The Ni_{Ag} defect in AuAg₂In in #139 (1 in 18) was studied in PBEsol, where its substitution energy E_sub equals 0.39 eV.